Simulation summary

[HSE06 hybrid DFT] scandium titanium phosphide ScTiP in P4/nmm, no. 129, neutral antisite titanium on the phosphorus sublattice (TiP), simulation box of 48 atoms: density of states within about 0.4 eV of the Fermi level = 0.619 states/eV per atom
[DFT-LDA] ordered In0.75Ga0.25Te in Pmmm, no. 47, neutral tellurium monovacancy (VTe) (site 3 of 3), simulation box of 32 atoms: density of states within about 0.4 eV of the Fermi level = 0.396 states/eV per atom
[HLE17] Ta2Fe3Ni in R-3m: density of states within about 0.4 eV of the Fermi level = 1.087 states/eV per atom, spin polarisation near the Fermi level = -7.95 %, largest spin moment on one atom = 2.213 μB
[r2SCAN meta-GGA] A15 Ta3Au in Pm-3n, no. 223, substitutional niobium impurity at the gold site (NbAu), Nb doping level: 12.5%: density of states within about 0.4 eV of the Fermi level = 0.977 states/eV per atom
[GAM] Hf3Zr3GaBi2 intermetallic in P-62m, no. 189, neutral bismuth monovacancy (VBi), simulation box of 27 atoms: density of states within about 0.4 eV of the Fermi level = 0.654 states/eV per atom
[SOGGA] manganese mercury telluride MnHgTe2 in R-3m, no. 166: density of states within about 0.4 eV of the Fermi level = 0.521 states/eV per atom, spin polarisation near the Fermi level = 1.43 %, largest spin moment on one atom = 3.206 μB
[HSE06 hybrid DFT] lanthanum zinc aluminum silicide La2Zn4Al3Si in C222, no. 21, substitutional gold impurity at the zinc site (AuZn) (site 2 of 3), 1 in every 12 substituted: density of states within about 0.4 eV of the Fermi level = 0.243 states/eV per atom
[r2SCAN meta-GGA] RuIr3 intermetallic in I4/mmm, no. 139: density of states within about 0.4 eV of the Fermi level = 0.853 states/eV per atom
[DFT-LDA] A15 Nb3Si in Pm-3n, As substituting for Si, 1 in 8: density of states within about 0.4 eV of the Fermi level = 1.064 states/eV per atom
[r²SCAN+D3(BJ)] Pt5PdTe6S6 in Cm, no. 8: density of states within about 0.4 eV of the Fermi level = 0.234 states/eV per atom, energy of mixing from Pt5PdS12 and Pt5PdTe12 in the C2/m structure = 56.22 meV/atom
[r2SCAN meta-GGA] Ge2BiInTe5 in P3m1, no. 156, substitutional tin impurity at the indium site (SnIn), 1 in every 4 substituted: density of states within about 0.4 eV of the Fermi level = 0.240 states/eV per atom
[AM05] niobium iron boride NbFeB4 in P6/mmm, no. 191, substitutional ruthenium impurity at the iron site (RuFe), 1 in every 4 substituted: density of states within about 0.4 eV of the Fermi level = 0.366 states/eV per atom
[r2SCAN meta-GGA] La2PdZnAs2O2 in P-4m2, no. 115, substitutional tin impurity at the arsenic site (SnAs), 1 in every 8 substituted: density of states within about 0.4 eV of the Fermi level = 0.312 states/eV per atom
[HSE06 hybrid DFT] cubic Ti2C: density of states within about 0.4 eV of the Fermi level = 0.310 states/eV per atom
[OFR2] La12AlSn3 intermetallic in P4/mmm, no. 123: density of states within about 0.4 eV of the Fermi level = 1.219 states/eV per atom
[r2SCAN meta-GGA] CrPt4PdP in P4/mmm, Ga substituting for Pt, 1 in 16: density of states within about 0.4 eV of the Fermi level = 0.586 states/eV per atom, spin polarisation near the Fermi level = 64.41 %, net spin moment of the cell = 15.49 μB, largest spin moment on one atom = 3.562 μB
[r²SCAN+D3(BJ)] Pd9PtAl4 intermetallic in P1, no. 1, far configuration: density of states within about 0.4 eV of the Fermi level = 0.343 states/eV per atom
[DFT (PBEsol)] AlB2P3 in P3m1, no. 156, neutral antisite aluminum on the phosphorus sublattice (AlP) (site 4 of 6), simulation box of 36 atoms: density of states within about 0.4 eV of the Fermi level = 0.116 states/eV per atom
[DFT (PBEsol)] Ti2Pd2InGa in P-6m2, neutral In vacancy, 36-atom cell: density of states within about 0.4 eV of the Fermi level = 0.684 states/eV per atom
[optB86b-vdW] lanthanum aluminum oxide La3AlO in Pm-3m, no. 221, substitutional nitrogen impurity at the oxygen site (NO), 1 in every 8 substituted: density of states within about 0.4 eV of the Fermi level = 0.684 states/eV per atom
[mBEEF] Y8SbTe4Se3 in R-3m, no. 166, substitutional bromine impurity at the tellurium site (BrTe) (site 1 of 2), 1 in every 8 substituted: density of states within about 0.4 eV of the Fermi level = 0.452 states/eV per atom
[r2SCAN meta-GGA] K2LaRuO6 in Fm-3m, no. 225, rubidium substituting for potassium, 1-in-6 replacement: density of states within about 0.4 eV of the Fermi level = 0.495 states/eV per atom
[DFT (PBEsol)] potassium zirconium niobium oxide K3ZrNb2O9 in P-3m1, no. 164, neutral potassium monovacancy (VK) (site 1 of 2), simulation box of 30 atoms: density of states within about 0.4 eV of the Fermi level = 0.472 states/eV per atom
[DFT (PBEsol)] monoclinic Pt3Si, substitutional tin impurity at the silicon site (SnSi), 1 in every 8 substituted: density of states within about 0.4 eV of the Fermi level = 0.342 states/eV per atom